Computed values

crystal	symmetry	system	theory	result
Hf3NbTi2N6	C2/m	-	r²SCAN	volume 10.8 Å³/atom
Cr3Ru3P2	Pm	+2% biaxial strain parallel to (010)	PET-MAD-S 1.6 (machine-learned potential)	energy relative to the unstrained cell 14.12 meV/atom; mean in-plane stress, positive in tension 8.829 GPa